{"compound": "Co(0001) with 7.1 Cl/nm² on the terrace", "system": "etch step *CoCl + *Cl → CoCl2(g) (the Co is an adatom, and takes Cl from the terrace), surface area of 0.84 nm² per cell", "method": "r2SCAN+rVV10", "Co-Cl separation at the saddle point (bond formed in the reaction) [Å]": 2.67, "length of the shortest of 3 scissile Co-Cl bonds in the transition-state geometry [Å]": 2.35, "Co–Cl separation at the saddle point (longest of 3 bonds broken in the reaction) [Å]": 2.49, "minimum possible magnitude of the TS imaginary frequency [1/cm]": 35}